When a Hf substitutional on La complexed with a La vacancy (Hf_La–V_La) in A-type La₂O₃ (charge -3, spin 1/2, about C1 symmetry, nucleus: La with 7 O at 2.32 to 2.76 Å, 6.77 Å from the atom with the most spin) is calculated with HSE06 (remark: not fully relaxed; probably depends on the cell's size; the isotropic part lacks core polarization), the principal ¹³⁹La hyperfine coupling of smallest magnitude is 21.1 MHz, the principal ¹³⁹La hyperfine coupling of second-largest magnitude is 22.0 MHz and the largest-magnitude principal value of the HFC tensor A(¹³⁹La) is 22.4 MHz.

When an Al substitutional on Ga complexed with a Zr substitutional on Ga (Al_Ga–Zr_Ga) in monoclinic Ga₂O₃ (charge +1, on the Ga site with 6 O at 1.94 to 2.07 Å) is calculated with r2SCAN, the net Bader charge of one gallium atom located 4.3 Å from the centre of the defect is 1.92 e, the net Bader charge of one gallium atom located 4.5 Å from the centre of the defect is 2.00 e and the net Bader charge of one gallium atom located 4.7 Å from the centre of the defect is 2.00 e.

We ran r2SCAN on a P substitutional on S complexed with a Re substitutional on Mo (P_S–Re_Mo) in molybdenite (MoS₂) in P6₃/mmc (2H polytype, at the measured lattice, charge 0, atom: P with 1 Re at 2.42 Å, 2 Mo at 2.44 Å and 2 S at 3.13 Å, part of the defect) and found that its ground-state Bader charge of P is -0.30 e.

We ran r2SCAN+rVV10 on single Nb adatom on a free-standing pristine 1T-PtS₂ monolayer (where it lands) and found that its Nb Bader charge is 1.85 e, its Hirshfeld atomic spin moment, Nb is 0.49 μB, its spin moment of the whole cell (N↑ − N↓) is 1 μB, its nearest-neighbour Nb–S distance is 2.34 Å and its nearest-neighbour Nb–Pt distance is 2.34 Å.